Simulation summary

low-density amorphous InGaZnO₄ (5.53 g/cm³), O vacancy holding one H (charge +1) by r²SCAN (remark: not checked against measurements; a learned potential made the glass; with the core hole its sign may differ; some sites aren't minima in HSE06; some sites include a lasting rearrangement of the glass) => 1σ spread over 24 sites of the initial-state O 1s core-level shift, site-averaged over O atoms within 4 Å of the defect, relative to those atoms without the defect 0.12 eV
amorphous InZnO_x (In/Zn = 1/3), O vacancy holding two H (charge +2) by r²SCAN (remark: not checked against measurements; a learned potential made the glass; with the core hole its sign may differ) => 1σ dispersion of the initial-state O 1s binding energy shift among 7 sites, averaged per site over O within 4 Å of the defect excluding hydroxyls, relative to the same atoms without the defect 0.05 eV
amorphous InGaO_x (In/Ga = 2/1), O vacancy holding two H (charge +2) by r²SCAN (remark: not checked against measurements; a learned potential made the glass; with the core hole its sign may differ; some sites include a lasting rearrangement of the glass) => 1σ dispersion of the initial-state O 1s binding energy shift among 8 sites, averaged per site over O within 4 Å of the defect excluding hydroxyls, relative to the same atoms without the defect 0.03 eV